Within r²SCAN, interstitial H at the coincidence interface of Pnma NiSi(010) with Ta-terminated WC-type TaN(0001) (1 solute per 1.42 nm², 5:19 surface unit cell match, twist angle 7.4°, TaN strain 3.5% and -3%) (remark: not checked against measurements; an idealized interface, with no sites tried inside the TaN; the host has moments that may be an artifact; the conductor would break within itself first) is found to have a free-surface segregation energy from an interstitial site in bulk NiSi (negative if bound) (solute on the TaN fracture surface) of -2.50 eV.